{"compound": "VSnS2Se2", "space_group": "P3m1", "system": "+2% biaxial strain in the (0001) plane", "method": "PBE+D3(BJ)", "total magnetic moment per atom [μB per atom]": 0.2}